Computed values

| Compound | Symmetry | Case | Functional | Remark | Debye temperature ΘD from the average sound velocity [K] | lab value |
|---|---|---|---|---|---|---|
| TaCoSi | Pnma | - | DFT-PBEsol | - | 498.1 | - |
| ScHfPt4Si2 | Amm2 | - | DFT-r2SCAN | - | 332.2 | - |
| CrRbS2 | #15 | - | PET-OMat-S (machine-learned potential) | doubtful: it relaxed to a cell whose proportions differ from the given one's by over 8% | 187.4 | - |
| Ir2MnSm2 | #12 | - | PET-OMat-S (machine-learned potential) | - | 189.5 | - |
| NiPt2Zr3Ge3 | #156 | - | DFT-PBEsol | - | 340.7 | - |
| Mg2HgZnTe4 | R3m | - | DFT-PBEsol | - | 170.9 | - |
| hcp Cu | P63/mmc | - | GFN1-xTB (tight binding) | - | 222.1 | Cu (phase not stated): Debye temperature = 343 K (low temperature limit) |
| Ta2TiMo9 | Immm | - | DFT-PBEsol | - | 418.8 | - |
| SnPb2S3 | #71 | initial space group Imm2 | DFT (LDA) | - | 260.5 | - |
| Li5PTe | #123 | - | DFT-r2SCAN | - | 424.5 | - |
| Al4GaN5 | I-4m2 | - | DFT-PBEsol | - | 824.7 | - |
| gamma′-Ni3Al | Pm-3m | - | BEEF-vdW | - | 493.0 | Debye temperature = 391 K (calorimetric, specific heat) |
| Ta5Al | C2/m | - | DFT-PBEsol | - | 260.5 | - |
| SnKP | #186 | - | DFT-PBEsol | - | 253.1 | - |
| In5Ir2 | #15 | - | DFT-r2SCAN | - | 217.7 | - |
| Ag2Ir2Ca3SrN2 | #69 | - | HSE12s | - | 307.5 | - |
| Mn2V6Ti | #12 | - | DFT-r2SCAN | - | 442.2 | - |
| NiCr2B2 | #71 | - | DFT-PBEsol | - | 827.8 | - |
| Ca5Mg | C2/m | - | DFT-PBEsol | - | 218.7 | - |
| Tl2MnF6 | P-3m1 | - | DFT-PBEsol | - | 146.4 | - |
| Na2LaScTe4 | P2/m | on the lattice of Na2YScTe4 | DFT-PBEsol | - | 212.4 | - |
| CdAl7Ir2Ba2 | #10 | - | DFT-PBEsol | - | 272.5 | - |
| Al9Ag2Cu4 | #12 | - | EAM (force field) | - | 357.1 | - |
| CdMg2ZnS4 | P3m1 | - | AM05 | - | 293.1 | - |
| Ir10VNb | #12 | in the ZrNbIr10 lattice | DFT-PBEsol | - | 427.4 | - |
| Nb2Zr2Si3 | #12 | - | DFT-PBEsol | - | 430.5 | - |
| SrPdCuZn | R3m | - | DFT-PBEsol | - | 242.5 | - |
| IrPTe | #31 | - | DFT-PBEsol | - | 371.0 | - |
| Ru2ScBP | #63 | - | DFT-PBEsol | - | 425.6 | - |
| SnNb5 | #65 | - | DFT-PBEsol | - | 312.2 | - |
| CuPd2Al | #123 | - | DFT-HSE06 | - | 366.7 | - |
| Zn2Mg3S2Te3 | #44 | - | DFT-PBEsol | - | 224.1 | - |